Calculated properties

Fe3TiO6 [P1]
functional: r2SCAN+U
D_calc: 4.87 g cm⁻³

sphalerite-type CuF
functional: r2SCAN+rVV10
D_calc: 5.10 g cm⁻³
E_coh: 3.43 eV atom⁻¹
N(EF): 0.635 per eV per atom

Ba₂YAlSe₅ [Cmc2₁]
functional: r2SCAN+rVV10
theoretical minimum direct band gap: 2.23 eV

CaU₃O₁₀ [P1̄]
functional: r²SCAN
ΔHf: -3.31 eV atom⁻¹

Fe₂WTe₄ [I4̄2m]
functional: r²SCAN
D_calc: 6.32 g cm⁻³
energy above the convex hull of competing phases: 77 meV atom⁻¹
E_coh: 3.82 eV atom⁻¹

RbTiF₄ [P4/mmm]
functional: r2SCAN+rVV10
ΔHf: -3.51 eV atom⁻¹

TiCrP [Pnma]
functional: r²SCAN
shear modulus: 116 GPa
modulus of elasticity in tension: 278 GPa

PbSc₂S₄ [Pnma]
functional: r²SCAN
magnetic moment per atom: 0.00 μ_B/atom

Mn₂VAl [Fm3̄m]
functional: r²SCAN
D_calc: 5.62 g cm⁻³
energy above the convex hull of competing phases: -32 meV atom⁻¹
E_coh: 4.04 eV atom⁻¹
N(EF): 0.42 per eV per atom

Li₂PtBi [F4̄3m]
functional: r²SCAN
volume: 17.3 A^3/atom

MnSn₂F₆ [P2₁/c]
functional: r2SCAN+U
ΔHf: -2.57 eV atom⁻¹

Cs₂PbHgCl₆ [P2₁/m]
functional: r2SCAN+rVV10
magnetic moment per atom: 0.00 μ_B/atom

K₂NaCoCl₆ [I4/m]
functional: r2SCAN+rVV10
D_calc: 2.65 g cm⁻³
energy above the convex hull of competing phases: 22 meV atom⁻¹
E_coh: 3.30 eV atom⁻¹

NaFePd2O6 [P21/m]
functional: r2SCAN+U
volume: 13.0 A^3/atom

BaAcSbO₄ [I4mm]
functional: r²SCAN
D_calc: 6.79 g cm⁻³
E_coh: 5.37 eV atom⁻¹

SrLu₂Te₄ [C2/m]
functional: r2SCAN+rVV10
D_calc: 6.42 g cm⁻³
energy above the convex hull of competing phases: 17 meV atom⁻¹
E_coh: 4.70 eV atom⁻¹